Calculated properties

r²SCAN+rVV10 shifted to the HSE06 gap predicts that rhombohedral MgCdTe2 (space group #160) has a computed absorption onset relative to the band gap of 0.04 eV, a direct absorption edge (α = 10 μm⁻¹) of 3.19 eV, a direct-transition absorption coefficient α(589 nm) of 0.00 per μm and a limiting efficiency of a 0.5-micrometre-thick solar cell based on the direct absorption spectrum of 16.8 %. DFT (r2SCAN) predicts that tetragonal LaFeAl5 (space group #123) has a formation energy of -0.3 eV per atom. r²SCAN+rVV10 gives rhombohedral La4S3 (space group #166) an interband contribution to ε2 at 0.5 eV of 65, an interband contribution to ε2 at 0.75 eV of 45, an interband contribution to ε2 at 1 eV of 30, an interband contribution to ε2 at 1.25 eV of 18, an interband contribution to ε2 at 1.5 eV of 8.0 and an interband contribution to ε2 at 2 eV of 4.3. r²SCAN shifted to the HSE06 gap predicts that orthorhombic perovskite gadolinium orthogallate has a refractive index n (λ → ∞) of 2.03, an electronic contribution to the dielectric constant of 4.13, a refractive index at 589 nm of 2.06, a birefringence in the long-wavelength limit of 0.027, a double refraction for 589 nm light of 0.029 and a Vd of 46. DFT (r2SCAN) gives monoclinic PtCu2Ga2 (space group #12) a CIELAB lightness L* of 81, a colour parameter a* of 2, a CIE b* of 1 and a CIE 1976 a,b chroma of 2. r²SCAN+rVV10 predicts that rhombohedral Y8NiTe4Se3 (space group #166) has a formation energy of -1.6 eV per atom. DFT (r2SCAN) predicts that Dy2AlGe2 (space group P4/mbm) has a product of resistivity and electron mean free path along the least favourable axis of 31.2 ×10⁻¹⁶ Ω m². DFT (r2SCAN) gives SrCa2F7 (space group Cm) a Js of 0.087 T. DFT (r2SCAN) predicts that tetragonal AgSiBO4 (space group #82) has an electron DOS effective mass of 0.51 m0, a 300 K effective density of conduction-band states NC of 9.1e+18 cm^-3, a gap to the next-higher conduction band of 4.49 eV, a hole effective mass of 5.3 m0, a DOS effective mass m*_DOS (holes) of 19 m0 and a valence-band effective DOS at 300 K of 2.1e+21 cm^-3. DFT (r2SCAN) gives Ba4NiGa3 (space group Pmm2) a Ga 4p orbital occupancy per atom of 3.0 and a centre of gravity of the occupied Ga 4p states with respect to the Fermi energy of -1.68 eV. DFT (r2SCAN) gives YCoBC (space group P4/nmm) a cell volume per atom of 12 Å³/atom. r²SCAN+rVV10 predicts that monoclinic bismuth diselenide (space group #12) has a Bader volume averaged over Bi sites of 24.5 Å3 and a Bader volume averaged over Se sites of 30.7 Å3.